FePtAuCu [I-4m2, #119]
functional: PBEsol+DMFT
largest lasting moment of a d shell in the paramagnet: 2.770 μB
largest instantaneous moment of a d shell: 2.904 μB

Mn2Fe3Pt2Ni [Pmm2, #25], at 3 GPa
functional: PBEsol+DMFT
remark: not the ground state
largest lasting moment of a d shell in the paramagnet: 3.675 μB
largest instantaneous moment of a d shell: 3.819 μB

Mg2VTaN4 [P2/m]
functional: PBEsol+DMFT
largest lasting moment of a d shell in the paramagnet: 1.206 μB
largest instantaneous moment of a d shell: 1.960 μB
mass enhancement of the quasiparticles: 2.673

Y2MnIr4As3 [P-4m2, #115]
functional: PBEsol+DMFT
remark: not the ground state
largest lasting moment of a d shell in the paramagnet: 2.816 μB
largest instantaneous moment of a d shell: 3.144 μB

TiTa2NiAl8 [Fmmm, #69], Fmmm order with 80% unlike pairs
functional: PBEsol+DMFT
largest lasting moment of a d shell in the paramagnet: 0.153 μB
largest instantaneous moment of a d shell: 1.639 μB
mass enhancement of the quasiparticles: 1.088

VRh [P4/mmm], +3.38% shear strain between [110] and [001]
functional: PBEsol+DMFT
largest lasting moment of a d shell in the paramagnet: 0.398 μB
largest instantaneous moment of a d shell: 1.922 μB
mass enhancement of the quasiparticles: 1.370

Ca2NbN3 [C2/c, #15], -1% biaxial strain in the (010) plane
functional: PBEsol+DMFT
largest lasting moment of a d shell in the paramagnet: 0.000 μB
largest instantaneous moment of a d shell: 1.578 μB

Cr5Ir [P4/mmm], at 4 GPa
functional: PBEsol+DMFT
largest lasting moment of a d shell in the paramagnet: 0.394 μB
largest instantaneous moment of a d shell: 2.010 μB
mass enhancement of the quasiparticles: 1.298